DFT results

A complex of substitutional zirconium on the hafnium site and a hydrogen interstitial defect (Zr_Hf–H_i) in hafnium(IV) oxide (space group #29) was studied in HSE06, where its net spin moment (charge +1) equals 0 μB and its net spin moment (charge -1) equals 0 μB.